First-principles data

| formula | space group | system | theory | remark | result |
|---|---|---|---|---|---|
| α-cristobalite SiO2(101) with 4.9 single silanols per nm² | - | band of the Si-O stretch of OH bonded to Si (mixed with the motion of the slab's own bonds; bend of OH bonded to Si; one mode per cell) at the reacting site before the step O-HfCl3* + H2S → O-HfCl2(SH)* + HCl (earlier: HfCl4 binds at O-H and loses Cl as HCl), 1.6 nm² cell | DFT-PBEsol | such values missed their lab check in r2SCAN+rVV10 | harmonic wavenumber 953 cm-1 |
| Si0.5Ge0.5(100)-(2×1), with one H on each dimer atom | - | band of the antisymmetric C-H stretch of CH3 bonded to N (the lower in wavenumber of 2 such; 9 modes per cell) at the reacting site after the step Si-H* + Hf(NMe2)4 → Si-Hf(NMe2)3* + HNMe2, 1.2 nm² cell | DFT-PBEsol | one random arrangement of the alloy; the product may have lower forms | harmonic wavenumber (intensity-weighted mean) 2915 cm-1 |
| orthorhombic disilicon dinitride oxide (Si2N2O) | Cmc21 | antisite N on the O sublattice neighboring antisite O on the N sublattice (N_O–O_N), charge 0, C1 symmetry, local vibrational mode: the 2nd highest of 2, in a phonon gap | DFT (r2SCAN) | its lab check passed, but had no case like this; may lie within the host's longitudinal optical band | harmonic wavenumber 803 cm-1; harmonic wavenumber (¹⁵N in place of ¹⁴N at the defect's N) 800 cm-1; harmonic wavenumber (¹⁸O in place of ¹⁶O at the defect's O) 799 cm-1 |
| silicon (Si) | - | substitutional As neighboring N at an interstitial site (As_Si–N_i), charge 0, Cs symmetry, local vibrational mode: the 3rd highest of 3 | RPBE at r2SCAN's lattice | - | harmonic wavenumber (64-site cell, one k-point) 559 cm-1 |
| zinc-blende ZnS(110) with 1 ML of H2S (one per surface Zn), one-third dissociated into SH and H | - | band of the S-H stretch of SH bonded to Zn (mixed with the S-H stretch of SH2 bonded to Zn; the higher in wavenumber of 2 such; one mode per cell), 1.2 nm² per periodic cell | DFT-PBEsol | - | harmonic wavenumber 2580 cm-1 |
| β-Si3N4(0001) surface terminated with 6.0 NH2 and 6.0 NH per nm² | - | band of the N-H stretch of hydrogen-bonded NH2 bonded to two Si (2 modes per cell) at the reacting site after the step N-MoF5* + N2H4 → N-MoF4(NHNH2)* + HF (earlier: MoF6 binds at N-H and loses F as HF; one surface proton had also moved), 1.5 nm² per periodic cell | r2SCAN+rVV10 | such values missed their lab check in r2SCAN+rVV10; the product may have lower forms | harmonic wavenumber (intensity-weighted mean) 3114 cm-1; harmonic wavenumber with D in place of H 2274 cm-1 |
| hydroxylated (-111) surface of monoclinic HfO2 with 2.3 terminal OH/nm² and 2.3 bridging OH/nm² | - | band of the bend of OH bonded to Hf (one mode per cell) at the reacting site before the step O-H* + HfCl4 → O-HfCl3* + HCl, 1.3 nm² per periodic cell | rev-vdW-DF2 | such values missed their lab check in r2SCAN+rVV10 | harmonic wavenumber 680 cm-1 |
| monoclinic IGZO (InGaZnO4) | P2/m | Si dopant on a Ga site neighboring interstitial O (Si_Ga–O_i), Ga and Zn ordered in rows, charge -1, C1 symmetry, local vibrational mode: the 2nd highest of 4 | PBEsol at r2SCAN's lattice | its lab check passed, but had no case like this | harmonic wavenumber 875 cm-1 |
| gaseous ReS2⁻ | - | triplet, anion of: rhenium disulfide | ωB97X-D3(BJ) | - | harmonic wavenumber (mode 1 of 3 in ascending order) 79 cm-1; harmonic wavenumber (mode 2 of 3 in ascending order) 525 cm-1; harmonic wavenumber (mode 3 of 3 in ascending order) 534 cm-1 |
| AlN(10-10) with 1 ML NH2 atop surface Al and 1 ML H atop surface N (one per site) | - | gain peak (mostly the antisymmetric N-H stretch of weakly hydrogen-bonded NH2 bonded to Al) in the infrared difference spectrum (after less before, reacting groups only, field normal to the surface, 20 cm-1 line width) of the step N-H* + MoO2Cl2 → N-MoO2Cl* + HCl, 0.9 nm² per periodic cell | r2SCAN+rVV10 | the product may have lower forms | harmonic wavenumber 3521 cm-1 |
| 4H-silicon carbide | - | antisite C on the Si sublattice neighboring a Sc dopant on a Si site (C_Si–Sc_Si), 4H polytype, charge 0, Cs symmetry, local vibrational mode: the 2nd highest of 4 | PBEsol at r2SCAN's lattice | may lie within the host's longitudinal optical band | harmonic wavenumber 990 cm-1 |
| α-aluminum oxide | - | missing Al atom neighboring H at an interstitial site (V_Al–H_i), charge -2, C1 symmetry, local vibrational mode: the 3rd highest of 3, a bend or wag of H across its bond to O | PBEsol at r2SCAN's lattice | - | harmonic wavenumber 903 cm-1 |